a-HfO2 (6.7 OH/nm²), reaction Hf(NMe2)4 → HfC8H24N4(H)* (in which the surface's O-H bond parts, with what it took from the surface in brackets; Hf(NMe2)4 = tetrakis(dimethylamido)hafnium) at a full inhibitor layer of (3-aminopropyl)triethoxysilane (bound by APTES + H* → SiC7H18NO2* + C2H6O; 1.7 per nm²), A = 1.19 nm², P = 10 Pa | transition-state theory on r²SCAN+rVV10 (remark: not checked against measurements; one patch of a glass that a learned potential made; with estimated vibrations) | log10 of the prefactor of the reaction from the adsorbed state in s⁻¹ (250 °C) 9.9
bare (0001) face of ruthenium, reaction CCTBA → Co2(CO)5(C6H10)* + CO* (CCTBA = dicobalt hexacarbonyl tert-butylacetylene) at a full inhibitor layer of aniline (bound by aniline → C6H6N* + ½ H2; 1.9 per nm²), A = 1.57 nm², P = 10 Pa | transition-state theory on rev-vdW-DF2//r²SCAN+rVV10 (remark: not checked against measurements; from a constrained structure, not a true saddle; the top may be a constrained point on the way into the layer; with estimated vibrations) | Arrhenius activation energy of the reaction from the adsorbed state (250 °C) 0.00 eV | log10 of the rate constant of the reaction from the adsorbed state in s⁻¹ (250 °C) 9.7 | log10 of the reaction probability per collision (250 °C) -1.1